## a-La18.2Hf9.1Ta7.7O64.9
r2SCAN with HSE06's shift results
remark: a learned potential made the glass
calculated Tauc-plot optical bandgap: 5.24 eV
refractive index n at λ = 633 nm: 2.051

## a-Al12.8La10.4Ba8.4Zr8.4O60
r2SCAN with HSE06's shift results
remark: a learned potential made the glass
calculated Tauc-plot optical bandgap: 5.35 eV
refractive index n at λ = 633 nm: 1.908

## amorphous silicon-antimony-tellurium-selenium (20 at.% Si, 28 at.% Sb, 30 at.% Te and 22 at.% Se)
r2SCAN with HSE06's shift results
remark: a learned potential made the glass; this method failed a lab check: Tauc gap, between like materials
calculated Tauc-plot optical bandgap: 0.951 eV

## a-Hf22Y9.4Si3.5O65.1
r2SCAN with HSE06's shift results
remark: a learned potential made the glass
calculated Tauc-plot optical bandgap: 5.62 eV
refractive index n at λ = 633 nm: 2.008